With HISS, we obtain for HfZrNiS4 (Cm) (-1% biaxial strain in the (001) plane) a volume per atom of 18.8 Å^3/atom.

With DFT (PBEsol), we obtain for Li$_2$CaSi (F-43m) (remark: doubtful) a static ε$_r$ of 29.4.

With BLYP+D3, we obtain for Rb$_2$K$_2$OBr$_2$ (I4/mmm) an average electron effective mass of 0.37 m0.

With r2SCAN meta-GGA, we obtain for Sr$_2$PdCu (R3m) (-2% biaxial strain in the (11-20) plane) a lowest ω$_{opt}$(Γ) (< 0 if imaginary) of 72.72 1/cm.

Calculations on CaZnPtGe2 (I-4m2) with optB86b-vdW yield a volume per atom of 18.7 Å^3/atom.

Calculations on In$_4$PAsSb$_2$ (Pmm2) (+1% biaxial strain in the (001) plane) with PET-OMat-S+D3(BJ) (machine-learned potential) (remark: without LO-TO splitting) yield a maximum zone-center phonon frequency (no LO-TO splitting) of 274 1/cm.

Calculations on SrH$_2$PbO$_2$Br$_2$ (Cm) with HSE06 hybrid DFT yield a calculated electronic band gap of 4.24 eV.

Calculations on MgSbSe$_2$Br (C2/m) with r2SCAN0 yield a calculated electronic band gap of 3.03 eV.

Calculations on BaAl2Cd2 (I4/mmm) with DFT (PBEsol) yield a bulk modulus of 49 GPa.

Calculations on In$_3$Sn$_2$GeSb$_3$ (R3) with DFT (PBEsol) yield a volume per atom of 27.2 Å^3/atom.

Calculations on CuInSiTe$_4$ (I-4) with MS0 yield a volume per atom of 31.4 Å^3/atom.

Calculations on ordered PbGe$_{0.75}$Sn$_{0.25}$ (P3m1) with vdW-DF2 yield a volume per atom of 39.1 Å^3/atom.

Calculations on TiNb$_5$C$_3$ (R3) with DFT-LDA yield a density of states within about 0.2 eV of the Fermi energy of 0.640 states/eV per atom.

Calculations on Na$_2$ThAs$_2$ (P-3m1) with r2SCAN meta-GGA yield a lowest ω$_{opt}$(Γ) (< 0 if imaginary) of 103.9 1/cm.

Calculations on Al$_3$As$_2$P (Imm2) with DFT (PBEsol) yield a crystal density of 3.293 g cm⁻³, an average distance from each atom to its closest neighbor of 2.400 Å, a lattice constant a of 3.966 Å, a unit-cell edge length b of 11.89 Å, a c-axis lattice parameter of 5.600 Å and a P-site bond length averaged over the 4 nearest neighbours of 2.380 Å.

With HSE06 hybrid DFT, we obtain for Rb$_2$ZrClI$_3$Br$_2$ (Cm) a volume per atom of 40.9 Å^3/atom.